Simulation summary

According to GGA-PBEsol, the (110) facet of Au-Cu compound Au₅Cu₂ in No. 15 (8.9 Å film) has a workfunction of 5.1 eV.
At the GW (G0W0@PBEsol) level, a neutral V_O center (site 4 of 7) in magnesium cadmium zinc oxide Mg₃CdZn₃O₇ in No. 8 (28-atom cell) shows a calculated maximum gap around the Fermi energy of 2.717 eV and a calculated energy gap between occupied and unoccupied states of 2.717 eV.
At the MACE-MPA-0 (machine-learned potential) level, a neutral Ni_Mn center (next to 6 Fe, 3 Mn, 1 Ni and 2 Pt) in Mn-Fe-Pt-Ni compound Mn₂Fe₃PtNi₂ in No. 6 (32-atom cell, from the pure elements) shows an E_f of -0.2 eV.
At the rev-vdW-DF2 level, PdP₂S₆ in No. 5 shows a directionally averaged hole effective mass (harmonic mean) of 0.940 m_e.
At the DFT-LDA level, the cesium rubidium magnesium arsenide Cs₂RbMg₁₂As₉ in No. 65 (remark: doubtful: it includes the strain energy of another functional's geometry) shows a ΔH_mix relative to CsMg₄As₃ (P4/mmm) and RbMg₄As₃ (P4/mmm) of 0.636 meV per atom.
According to r2SCAN+rVV10, the (110) facet of Mg-Pd-Au compound Mg₄Pd₅Au in No. 123 (6.8 Å film) has a surface energy σ of 1.4 J/m².
At the WC level, the Fe-W compound Fe₃W in No. 221 shows a calculated VBM–CBM gap of 0.0 eV.
According to DFT-LDA, a (001)-oriented slab of Hf-Co-Al compound HfCoAl₂ (about 13 Å thick (on the ordered crystal's own axes), with Sn for the outermost Al) has a density of states within about 0.2 eV of the Fermi energy of 0.723 states/eV per atom.
According to HISS+SOC, the (010) facet of Na₂HOBr in No. 11 (5.6 Å film) has an E_vac − E_VBM of 6.7 eV.
According to HSE, an As_O center (2-fold site) in palladium mercury rhodium oxide PdHgRh₂O₆ in No. 65 (1 in 18) has a density of states within about 0.4 eV of the Fermi energy of 0.381 states/eV per atom.
According to r²SCAN, Ba₃As₂Sb in No. 189 has a crystal density of 4.866 g/cm3, an average nearest-neighbor distance ⟨d_NN⟩ of 3.036 Å, an a of 8.972 Å, a length of lattice vector c of 6.693 Å and an average nearest-neighbor distance for antimony atoms of 2.828 Å.
At the HSE level, the (100) facet of molybdenum cobalt nickel silicide Mo₃CoNi₂Si₃ in No. 44 (3.7 Å film) shows a calculated VBM–CBM gap of 0.0 eV.
According to GGA-PBEsol, Cu₂ZnSnSe₂Te₂ in No. 42 has a mean atomic volume of 25 Å3/atom.
According to HSE06+D3(BJ), a two-dimensional (2D) nanosheet of molybdenum vanadium telluride MoVTe₄ in No. 8 (3 layers) has a density of states within about 0.2 eV of the Fermi energy of 0.323 states/eV per atom.
According to HSE12s, the (110) facet of Sr-Mg-La compound Sr₄Mg₅La in No. 123 (8.6 Å film) has a workfunction of 2.8 eV.
At the rMS-RPBEl level, the (110) facet of Sc-Ir-Ga compound ScIrGa₂ in No. 63 (3.8 Å film) (remark: doubtful: it includes the strain energy of another functional's geometry) shows a surface energy σ of 1.7 J/m².
At the HSE level, a neutral In_Sc center in scandium indium selenide ScInSe₂ in No. 166 (28-atom cell) shows a calculated maximum gap around the Fermi energy of 0.323 eV and a calculated energy gap between occupied and unoccupied states of 0.323 eV.
At the r²SCAN level, the (112̄0) facet of Sr-Cu-Bi compound SrCuBi in No. 194 (4.6 Å film) shows an E_vac − E_CBM of 2.8 eV.
According to GGA-PBEsol, Ga substituting for Zn (site 1 of 2) in Ti12AgZn3 in P4/mmm (1 in 6) has a density of states within about 0.4 eV of the Fermi energy of 1.262 states/eV per atom.
According to GGA-PBEsol, an In_Sn center in Mg-Sn compound Mg₇Sn in No. 139 (1 in 9) has a density of states within about 0.4 eV of the Fermi energy of 0.396 states/eV per atom.
At the HSE level, Sr substituting for La (3-fold site) in La7Pt2Te2 in Imm2 (1 in 21) shows a density of states within about 0.4 eV of the Fermi energy of 0.770 states/eV per atom.
According to r²SCAN, the (110) facet of Mo-Cu compound MoCu₄ in No. 139 (5.4 Å film) has a surface energy σ of 2.2 J/m².
According to DD-r2SCANH, a neutral V_Ge center in PbGeP₂O₈ in No. 15 (48-atom cell) has a calculated maximum gap around the Fermi energy of 3.572 eV, a calculated energy gap between occupied and unoccupied states of 1.027 eV, a net spin magnetization integrated over the cell of 2 μB and a largest atomic spin magnetic moment of 0.704 μB.
At the HSE level, the (0001) facet of Ir-Pt compound Ir₂Pt in No. 164 (13.4 Å film) shows a workfunction of 5.7 eV.